DFT results

crystal & case & method & remark & substitutional carbon energy relative to the most stable carbon state there [eV] & relative stability of the C interstitial (energy above the lowest-energy C state there) [eV] \\
\hline
C diffusion along the Σ9 (114)[1-10] symmetric tilt grain boundary in bcc W & - & GGA-PBEsol & the same calculation in r2SCAN missed its lab check & 2.47 & 0.00 \\
diffusive transport of carbon along the Σ5[001](210) symmetric tilt GB in niobium (bcc) & - & r²SCAN & this method missed its lab check & 1.29 & 0.00 \\
C diffusion along the coincidence interface of Rh(111) with O-terminated α-quartz SiO2(0001) & 13:4 surface unit cells, twist angle 13.9°, in-plane strain in SiO2 of -1.5% and -1.5% & r²SCAN & this method missed its lab check; an idealized interface & 0.55 & 0.00 \\
carbon volume diffusion in crystalline fcc silver & - & r²SCAN & this method missed its lab check & 0.81 & 0.00 \\
C diffusion along the Σ5 (001) twist grain boundary in fcc Rh & - & GGA-PBEsol & the same calculation in r2SCAN missed its lab check & 1.26 & 0.00 \\